Calculated properties

With r²SCAN, we obtain for HfZrBiSb(11-20) surface (P-3m1) (10.3 Å film) a surface energy per unit area of 1.15 J/m2.
With r2SCAN+D3(BJ), we obtain for a sheet of Th2S2SeH2 (R-3m) (2 layers) a harmonic average of the effective mass of holes over crystal directions of 1.010 m₀.
With GGA-PBEsol, we obtain for a neutral Ir vacancy in Ca5Ir2Bi (Fmmm) (32-atom cell) a density of electronic states g(E) within roughly 0.4 eV on either side of the Fermi level of 0.463 states/eV per atom.
Calculations on Mg2Ag4SnGeSe8 (C2) with PET-MAD-S 1.6 (machine-learned potential) yield a G_VRH of 11.98 GPa, a Young's modulus (Voigt–Reuss–Hill average) of 33.07 GPa, a highest Γ-point phonon frequency of the simulation cell of 292.2 cm-1, a Poisson's ratio νH in the Hill approximation of 0.380, a polycrystalline longitudinal elastic wave velocity vl of 3.493 km s⁻¹ and a speed of sound (shear waves, polycrystal) of 1.535 km s⁻¹.
With PET-OMat-S (machine-learned potential), we obtain for the point defect As_{S} in Ag2HgGeSTe3 (Cm) (1 in 4) an energy of substitution of 0.88 eV.
With r²SCAN, we obtain for the (010) surface of Ag2CuZn3 (Cmmm) (6.3 Å film) an average nearest-neighbour interatomic distance of 2.600 Å, an extent of the slab's atomic coordinates along the surface normal of 4.526 Å and a separation of the closest pair of atoms of 2.529 Å.
Calculations on the point defect Sn_{Ga} (site 2 of 3) in In3Ga3N4As2 (P3m1) (1 in 9) with r²SCAN yield a density of electronic states g(E) within roughly 0.4 eV on either side of the Fermi level of 0.161 states/eV per atom.
Calculations on thallium hexafluorogermanate(110) surface (Fm-3m) (9.0 Å film) with HSEsol yield an ionization potential of 8.58 eV.
With PET-OMat-S (machine-learned potential), we obtain for CrRu3Pt2 (Pm) a speed of sound (shear waves, polycrystal) of 2.978 km s⁻¹ and a θD^el of 410.8 K.
Calculations on Cs6Na3Ir3O2Cl16 (P1) (close pair) with PET-OMat-S (machine-learned potential) yield an energy change ΔE on forming the pair from isolated defects of -0.294 eV.
Calculations on Mg4TeS3 (Cm) with HSE yield a mass density of 2.658 g/cm^3, an average nearest-neighbour interatomic distance of 2.492 Å, a unit-cell parameter a of 15.16 Å, a length of lattice vector b of 4.165 Å, a unit cell dimension c of 7.183 Å and a ∠(a, c) of the conventional cell of 117.9 degrees.
Calculations on SrTe3 (P-421m) with PET-OMat-S (machine-learned potential) yield a G_VRH of 15.89 GPa, a Young's modulus (Voigt–Reuss–Hill average) of 41.16 GPa, a C11 of 44.88 GPa, a C12 of 33.13 GPa, a C13 of 21.17 GPa and a C33 of 61.14 GPa.